DFT results

Formula; Case; Functional; Remark; ²⁹Si a_iso [MHz]; Anisotropic HF interaction constant b for ²⁹Si (defined by A∥ = a + 2b) [MHz]
elemental silicon; (Pt_Si–Se_Si) defect complex, charge 0, spin 1, about C3v symmetry, nucleus: Si with 4 Si at 2.36 Å, 5.94 Å from the atom with the most spin, mean of 6 alike; PBEsol on HSE06 geometries; "the ground state is unsure; a mean over unlike nuclei or directions; not a gapped ground state in this method; sensitive to the k-mesh; rough, as it's sensitive to the k-mesh; the isotropic part lacks core polarization"; -11.8; -1.03